Calculated properties

According to r²SCAN, BaRu2Ga2B (space group P4/mmm) has an electrons per atom (filled shells, Ba 5p) of 5.9, a band centre from the Fermi level (filled shells, Ba 5p) of -13.32 eV, an electrons per atom (filled shells, Ru 4d) of 7.4, a band centre from the Fermi level (filled shells, Ru 4d) of -2.49 eV, an electrons per atom (filled shells, Ga 4s) of 1.3 and a band centre from the Fermi level (filled shells, Ga 4s) of -6.38 eV.
At the r²SCAN + spin-orbit coupling level, Th2BO8P (space group P21/c, monoclinic) shows a valence spin splitting of 0.00 meV, a valence spin splitting coefficient α of 0.00 eV Å, a conduction spin splitting of 0.00 meV and a conduction spin splitting coefficient α of 0.00 eV Å.
According to r²SCAN, AlIrTiMg (space group F-43m, cubic) has a shear modulus of 80.0 GPa, a Young's modulus of 206 GPa, a Poisson ratio of 0.29, a density of 8.06 g/cm³, a hydrostatic bulk modulus of 161 GPa and a universal anisotropy index of 1.6.
At the r²SCAN level, Sc5HfIr6 (space group Immm) shows a permittivity at 633 nm (ε1) of -6.1 and a permittivity at 633 nm (ε2) of 13.